Simulation summary

According to GGA-PBEsol, the band of the bend of SiH bonded to three Si (4 modes per cell) at the reacting site after the step N-H* + MoO2Cl2 → N-MoO2Cl* + HCl on Si(100)-(2×1) with 0.5 ML NH2 and 0.5 ML H (one of each on every dimer, NH2 all on one side of the row) (1.2 nm² cell) (remark: the product may have lower forms) has an intensity-weighted centroid of the harmonic frequencies of 579 cm^-1.
At the rev-vdW-DF2 level, the band of the Si-N stretch of NH2 bonded to Hf and Si (mixed with the motion of the slab's own bonds; one mode per cell) at the reacting site after the step N-H* + Hf(NEtMe)4 → N-Hf(NEtMe)3* + HNEtMe on α-cristobalite SiO2(101) with 4.9 NH2 per nm² (1.6 nm² cell) (remark: such values missed their lab check in r2SCAN+rVV10; one of several forms of this termination; the product may have lower forms; less sure, as it couples to atoms that were held) shows a vibrational frequency in the harmonic approximation of 766 cm^-1.